HISS predicts that an S vacancy near the interface of amorphous HfO2 on one-layer MoS2 (1.5 Å into the monolayer MoS2 from interface 2, total charge +1, reaction: H in the S vacancy → the vacancy + H on a nearby anion) (remark: one path at one site in one model; not checked against measurements) has a ΔE‡ (forward) of 1.76 eV.

HSE06 predicts that a threefold-coordinated Ge with two Si and one Ge neighbours and an unpaired dangling bond, near SiO2 on relaxed Si0.25Ge0.75(001) (1.4 Å into the Si0.25Ge0.75 from interface 1, total charge 0, reaction: Ge-H → bare Ge + H in a nearby bond) (remark: one path at one site in one model; more than one step, with one saddle converged; this method missed its lab check) has a ΔE‡ (forward) of 2.22 eV and a reverse activation energy of 0.64 eV.

r²SCAN+rVV10 gives an O vacancy near the interface of SiO2 on the polar faces of 4H-SiC (3.5 Å into the amorphous SiO2 from interface 1, the Si face, (0001), of 4H-SiC against SiO2, total charge 0, reaction: Si-Si + NH3 → Si-NH2 + H-Si) (remark: one path at one site in one model; the bonds that change differ from those named; more than one step, with one saddle converged; not checked against measurements) a ΔE‡ (forward) of 3.75 eV and a reverse activation energy of 4.16 eV.

HSE06 predicts that a regular Si-Si bond near the SiO2/relaxed Si0.5Ge0.5(001) interface (0.7 Å into the Si0.5Ge0.5 from interface 2, total charge 0, reaction: Si-Si + H2 → Si-H + H-Si) (remark: one path at one site in one model; not checked against measurements) has a ΔE‡ (forward) of 2.07 eV, a reverse activation energy of 1.14 eV and an energy of the final state relative to the initial state of 0.92 eV.

LC-ωPBE gives a threefold-coordinated Ge atom with three O neighbors and a dangling bond in the vicinity of the nitrided-GeO2/Ge(001) interface (5.1 Å into the amorphous GeO2 from interface 1, total charge 0, reaction: Ge• + HF → Ge-F + H) (remark: one path at one site in one model; the released atom ends up bonded, not free; an end point may not be fully relaxed; more than one step, with one saddle converged; not checked against measurements) a ΔE‡ (forward) of 1.72 eV.

LC-ωPBE predicts that a Ga dangling bond (backed by two As and one O) near the interface of Al2O3 on Ga-terminated GaAs(001) (0.8 Å into the GaAs from interface 1, the upper cation-terminated (001) face of GaAs against Al2O3, total charge 0, reaction: among the atoms of Ga• + HF, a step that breaks As-Ga, Al-O and F-H and forms Al-F) (remark: one path at one site in one model; a more direct path may be much lower; an end point may not be fully relaxed; not checked against measurements) has a ΔE‡ (forward) of 0.11 eV and a reverse activation energy of 1.30 eV.

HISS gives a trivalent germanium center back-bonded to three silicon atoms near the SiO2/Si0.75Ge0.25(001) interface (relaxed Si0.75Ge0.25) (0.5 Å into the Si0.75Ge0.25 from interface 2, total charge 0, reaction: Ge• + HF → Ge-F + H) (remark: one path at one site in one model; not checked against measurements) a ΔE‡ (forward) of 2.22 eV, a reverse activation energy of 0.66 eV and an energy of the final state relative to the initial state of 1.57 eV.

LC-ωPBE predicts that an O vacancy near the interface of SiO2 on the polar faces of Al0.25Ga0.75N (1.1 Å into the amorphous SiO2 from interface 2, the N face, (000-1), of Al0.25Ga0.75N against SiO2, total charge 0, reaction: Si-Si + a free H atom → Si• + H-Si, or a bridge of H) (remark: one path at one site in one model; not checked against measurements) has a ΔE‡ (forward) of 0.95 eV, a reverse activation energy of 1.99 eV and an energy of the final state relative to the initial state of -1.03 eV.

RPBE predicts that C dangling bond with three C back-bonds near the SiO2-on-diamond(111) interface (0.7 Å into the diamond from interface 1, total charge 0, reaction: C• + HF → C-F + H) (remark: one path at one site in one model; not checked against measurements) has a ΔE‡ (forward) of 3.25 eV, a reverse activation energy of 0.76 eV and an energy of the final state relative to the initial state of 2.49 eV.

HSE06 predicts that an As dangling bond (backed by one Al, one Ga and one In) near the interface of Al2O3 on As-terminated In0.5Ga0.5As(001) (1.0 Å into the In0.5Ga0.5As from interface 2, the lower As-terminated (001) face of In0.5Ga0.5As against Al2O3, total charge 0, reaction: As-H + NH3 → As-NH2 + H2) (remark: one path at one site in one model; an end point may not be fully relaxed; more than one step, with one saddle converged; not checked against measurements) has a ΔE‡ (forward) of 2.24 eV.

r2SCAN predicts that a Si dangling bond (backed by two Si and one O) near the interface of Al2O3/SiO2 on Si(001) (0.5 Å into the Si from interface 1, the upper (001) face of Si against SiO2, total charge 0, reaction: Si• + H2 → Si-H + H) (remark: one path at one site in one model; the released atom ends up bonded, not free; the same calculation in HSE06 missed its lab check) has a ΔE‡ (forward) of 0.83 eV, a reverse activation energy of 0.77 eV and an energy of the final state relative to the initial state of 0.06 eV.

r²SCAN+rVV10 gives oxygen vacancy near the a-HfO2/a-SiO2 interface (model 2) (0.6 Å into the amorphous SiO2 from interface 1, total charge 0, reaction: the O vacancy + H2 → 2 H on its cations) (remark: one path at one site in one model; the bonds that change differ from those named; not checked against measurements) a ΔE‡ (forward) of 2.20 eV, a reverse activation energy of 2.57 eV and an energy of the final state relative to the initial state of -0.37 eV.

HISS gives a regular Si–O bond in the interfacial region of Al2O3 on Si(001) (0.0 Å into the Si from interface 1, the upper (001) face of Si against Al2O3, total charge 0, reaction: Si-O + HF → Si-F + H-O) (remark: one path at one site in one model; not checked against measurements) a ΔE‡ (forward) of 2.53 eV, a reverse activation energy of 1.09 eV and an energy of the final state relative to the initial state of 1.44 eV.

HSE06 gives a Si dangling bond (backed by two Si and one O) near the interface of La-doped HfO2/SiO2 on Si(001) (0.5 Å into the Si from interface 1, the upper (001) face of Si against SiO2, total charge 0, reaction: Si-H → bare Si + H in a nearby bond) (remark: one path at one site in one model; this method missed its lab check) a ΔE‡ (forward) of 2.93 eV, a reverse activation energy of 0.62 eV and an energy of the final state relative to the initial state of 2.31 eV.

r2SCAN predicts that a Si dangling bond (backed by three O) near the interface of SiO2 on Si(110) (4.3 Å into the amorphous SiO2 from interface 2, total charge 0, reaction: Si-H + HCl → Si-Cl + H2) (remark: one path at one site in one model; the reactants have a lower arrangement; not checked against measurements) has a ΔE‡ (forward) of 1.00 eV and an energy of the final state relative to the initial state of -1.51 eV.

r²SCAN+rVV10 predicts that a gallium dangling bond back-bonded to three nitrogen atoms near the interface of HfO2 with the (0001) surface of GaN (0.7 Å into the GaN from interface 1, the Ga face, (0001), of GaN against HfO2, total charge 0, reaction: Ga-H + H2O → Ga-OH + H2) (remark: one path at one site in one model; not checked against measurements) has a ΔE‡ (forward) of 1.28 eV, a reverse activation energy of 1.26 eV and an energy of the final state relative to the initial state of 0.02 eV.